Calculated properties

Calculations on AFI-structured SiO$_2$ at a temperature of 250 K and a pressure of 1 bar (10% CF$_4$, bal. N$_2$, swing to P$_{low}$ = 0.02 bar) with PBE-D4 yield an adsorption working capacity of 0.214 mmol/g.